compound; space group; case; functional; remark; result; measured
Zr4Co7Si6; Im-3m; -; DFT-LDA; -; electronic density of states near the Fermi level (within about 0.4 eV) 0.531 states/eV per atom; -
TaSiC2; P3m1; -; GGA-PBEsol; -; incompressibility 215 GPa; -
ReSTe; R3m; sheet, 1 layer; r²SCAN+rVV10; -; formation enthalpy 0.0 eV/atom; -
SnGeO4; P21212; (0 1 0) slab, 5.1 Å thick film; HSE06@PBE; -; computed bandgap energy 2.2 eV; -
WMoN2; P63/mmc; substitutional Ta impurity at the Mo site, 1-in-8 replacement; GGA-PBE; -; electronic density of states near the Fermi level (within about 0.4 eV) 0.364 states/eV per atom; -
HfTiGe2Si2; C2; (1 0 0) slab, 4.4 Å thick film; GGA-PBE; -; E_surf 1.2 J m⁻²; -
Mo3S4Te2; -; sheet; GGA-PBEsol; doubtful; electron affinity (EA) 3.4 eV; -
HfCo2; Fd-3m; neutral interstitial N, 24-atom simulation cell; GGA-PBEsol; doubtful; "spin polarization near E_F -19.39 %; net spin magnetic moment per cell 5.042 μB; maximum local spin moment 0.626 μB"; -
Ni4AuCuSn2; R-3m; neutral Ni-on-Sn antisite, 32-atom cell, chemical potentials of the pure elements; GGA-PBEsol; -; formation enthalpy 1.3 eV; -
In4AlP5; Imm2; -; GGA-PBE; -; "a 4.145 Å; lattice constant b 20.74 Å; lattice parameter c 5.860 Å; crystal density 4.227 g/cc; ⟨d_NN⟩ 2.498 Å; minimum distance between any two atoms 2.386 Å"; -
MgZnO2; P-4m2; neutral O monovacancy, 32-atom simulation cell; revPBE; -; "computed widest gap in the density of states around E_F 2.300 eV; computed energy separation between the highest filled and lowest empty states 2.300 eV"; Mg0.5Zn0.5O (alloy): band gap = 4.5 eV (film)
dhcp Al; -; (10-10) slab, 9.9 Å thick film; DFT-LDA; doubtful; electronic density of states near the Fermi level (within about 0.2 eV) 0.510 states/eV per atom; -
SnGe3SSe3; Pm; substitutional Sb impurity at the Se site (site 3 of 3), 16.7% Sb-doped; DFT-LDA; -; computed energy separation between the highest filled and lowest empty states 0.000 eV; -
Ba5Sn3; Fmmm; substitutional As impurity at the Sn site (8-fold site), 1-in-12 replacement; GGA-PBE; doubtful: it includes the strain energy of another functional's geometry; substitution energy E_sub -0.7 eV; -
VMoN2; P-6m2; (11-20) slab, 4.2 Å thick film; optB88-vdW; -; electronic density of states near the Fermi level (within about 0.2 eV) 0.611 states/eV per atom; -
MgO; P42/mnm; -; GGA-PBEsol; -; "a 5.506 Å; lattice parameter c 3.275 Å"; -